r2SCAN gives rhombohedral AgAuMgSr in R3m a volume of 25.4 Å3/atom. rev-vdW-DF2 predicts that a neutral La vacancy (V_La) (site 3 of 5) in tetragonal AlLa₁₄Y in P4/mmm (32-atom cell, chemical potentials of the pure elements) (remark: doubtful: it includes the strain energy of another functional's geometry) has an E_form of 1.49 eV. PBEsol gives Cr substituting for Sn in kesterite Cu2ZnSnSe4 in I-4 (20% Cr) a cell spin magnetic moment of 2 Bohr magnetons and a maximum local spin moment of 2.344 Bohr magnetons. r2SCAN predicts that the (100) facet of orthorhombic CoMoP in Pnma (11.5-Å-thick slab) has a N(E) within ~0.2 eV of EF of 0.790 states/eV per atom. HISS gives the (010) facet of monoclinic Ga₂SeTe₂ in Cc (7.0-Å-thick slab) (remark: doubtful: it includes the strain energy of another functional's geometry) an E_surf of 0.53 J m⁻². HSE06 gives monoclinic AlB₂GaP₄ in Cm (remark: doubtful: it includes the strain energy of another functional's geometry) a ΔEf of -0.36 eV atom⁻¹. HSE06 gives the (100) facet of monoclinic Li₂MnO₆Te in C2 (7.1-Å-thick slab) a maximum local spin moment of 2.715 Bohr magnetons. r2SCAN gives a substitutional Bi impurity at the Ta site (Bi_Ta) in anti-CdI2-type tantalum hemicarbide (1/18 substitution) an a-axis lattice constant of 3.112 Å, a lattice parameter c of 5.023 Å, a doped-site bond distance d_avg, averaged over the 3 nearest neighbours of 2.534 Å and a relative change in mean atomic volume of 1.738 %. HSE06+D3 gives an atomically thin sheet of monoclinic MoS₄W in Pc (1L) an E_vac − E_CBM of 3.87 eV. SevenNet-0 (machine-learned potential) predicts that cubic MoNb₂V in Fm-3m has a G_Hill of 29.26 GPa, a Hill-averaged Young's modulus of 83.75 GPa, a C11 of 262.8 GPa, a C12 of 172.7 GPa, a C44 of 21.77 GPa and a polycrystalline Poisson's ratio ν (Hill average) of 0.431. WC gives monoclinic AgCdCuS₂SiTe₂ in C2 (remark: doubtful: it includes the strain energy of another functional's geometry) an enthalpy of mixing ΔH_mix from the Fmm2 end members Cu₂CdSiS₂Te₂ and Ag₂CdSiS₂Te₂ of -0.855 meV atom⁻¹. MACE-MPA-0 (machine-learned potential) predicts that the (110) facet of tetragonal Ga₂SSi in I-42d (11.7-Å-thick slab) has an E_surf of 0.57 J m⁻². PBEsol predicts that a substitutional Ta impurity at the Pb site (Ta_Pb) in orthorhombic PbO₂ (lead dioxide) in Pnma (1/8 substitution) has an energy of substitution of -7.18 eV. TM gives trigonal MoS₂Se₂Ta in P3m1 a N(E) within ~0.4 eV of EF of 0.349 states/eV per atom. LDA predicts that rhombohedral Mn₅Te₆ in R-3 has a calculated band gap of 0.00 eV. r²SCAN+SOC predicts that Si substituting for C in Ta3CN2 in P-6m2 (12.5% Si) has a N(E) within ~0.4 eV of EF of 0.406 states/eV per atom. r²SCAN-L predicts that the (001) surface of SrZn in Pnma (9.3 Å film) (remark: doubtful: it includes the strain energy of another functional's geometry) has an E_surf of 0.53 J m⁻². SevenNet-l3i5 (machine-learned potential) gives monoclinic Ag₂Cr₂S₆Sb in C2/m a lowest zone-center optical phonon frequency (negative if imaginary) of 26.35 cm-1. PBEsol+DMFT gives the (110) surface of Co2NiGa3 in P4/mmm (5.9 Å film) a calculated band gap of 0.00 eV. PBEsol predicts that orthorhombic MgGeP₂ (magnesium germanium phosphide) in Fdd2 has a strong optical absorption onset E_onset at 10 μm⁻¹ of 2.145 eV, an optical reflectance for 589 nm light of 40.20 %, a refractive index at a wavelength of 589 nm of 4.437, an extinction coefficient k at 589 nm of 0.338, a refractive index at a wavelength of 193 nm of 1.505 and an extinction coefficient k at 193 nm of 2.563. PBEsol predicts that orthorhombic Ir₅Rh₄ in Immm has a N(E) within ~0.2 eV of EF of 1.031 states/eV per atom. SOGGA gives Sc substituting for Ta in D022 TaPd3 in I4/mmm (11.1% Sc) a N(E) within ~0.4 eV of EF of 0.397 states/eV per atom. LDA gives the (11-20) facet of rhombohedral AsHf₂P in R3m (10.9-Å-thick slab) (remark: doubtful: it includes the strain energy of another functional's geometry) an E_surf of 2.06 J m⁻². r2SCAN gives the (10-10) facet of rhombohedral MgSr₅ in R32 (6.0-Å-thick slab) an E_vac − EF of 2.52 eV.